vapor-phase abstraction reaction of RuCl₄ with hydrogen atoms producing RuCl₃ and HCl by transition-state theory with Eckart tunneling on PW6B95-D3(BJ)//ωB97X-D3(BJ) (remark: not checked against measurements; in ωB97M-V at 300 °C it's limited by collisions, so only an upper bound; a ground state's spin is unsure; needs a change of spin, so may be far slower; a far lower saddle may exist; overstated, as the saddle lies below the reactants) -> log10 of the rate constant in cm³ molecule⁻¹ s⁻¹ (100 °C, quartet path, high-pressure limit) -8.7, log10 of the rate constant in cm³ molecule⁻¹ s⁻¹ (200 °C, quartet path, high-pressure limit) -8.6, log10 of the rate constant in cm³ molecule⁻¹ s⁻¹ (300 °C, quartet path, high-pressure limit) -8.6, log10 of the rate constant in cm³ molecule⁻¹ s⁻¹ (400 °C, quartet path, high-pressure limit) -8.5
α-cristobalite SiO2(101) with 4.9 single silanols per nm², after adsorbing 1.2 HCl per nm², 1.63 nm² cell by r2SCAN+rVV10 -> mean Bader charge (added H bonded to 1 O) 0.63 e, mean H-O bond length (added H bonded to 1 O) 1.041 Å
clean (110) facet of W, reaction Mo(MeCp)(CO)2(NO) → O* + C8H7MoNO2* (Mo(MeCp)(CO)2(NO) = dicarbonyl(methylcyclopentadienyl)(nitrosyl)molybdenum) at a full inhibitor layer of aniline (bound by aniline → C6H6N* + ½ H2; 2.0 per nm²), less one molecule per cell,, A = 1.48 nm², P = 10 Pa by transition-state theory on r2SCAN+rVV10 (remark: not checked against measurements; with estimated vibrations) -> log10 of the net rate per site in s⁻¹, ignoring competing reactions (150 °C) 4.2, log10 of the net rate per site in s⁻¹, ignoring competing reactions (250 °C) 4.2, log10 of the net rate per site in s⁻¹, ignoring competing reactions (350 °C) 4.1
InGaZnO₄ in #10, O-Ga pair (Oᵢ–Ga_Zn), Ga and Zn ordered in rows, charge 0, spin 1/2, about C1 symmetry, nucleus: O with 2 Ga at 1.82 to 1.88 Å and 1 Zn at 2.05 Å, 2.42 Å from the atom with the most spin by HSE06 (remark: this charge is never the stable one) -> isotropic ¹⁷O hyperfine coupling a -23.4 MHz, axial ¹⁷O hyperfine coupling b (A∥ = a + 2b) -5.73 MHz, quadrupole coupling eQVzz/h of ¹⁷O 4.14 MHz, field-gradient asymmetry η 0.11, net spin on the atom (in its Voronoi cell) 0.032 electrons, net s spin on the atom (in its PAW sphere) 0.003 electrons